DFT results

1. α-cristobalite SiO2(101) surface with 4.9 single silanol groups per nm², surface O atom (bonded to Si, and to Mo of the adsorbate; 0.3 Å below the adsorbate-free surface's top heavy atom) beside the adsorbed product of the step O-H* + MoOCl4 → O-MoCl4(OH)*, adsorbate coverage of 0.61 per nm²: r2SCAN+rVV10 (remark: the product may have lower forms) bond length O-Si 1.64 Å, bond length O-Mo (to the adsorbate) 1.87 Å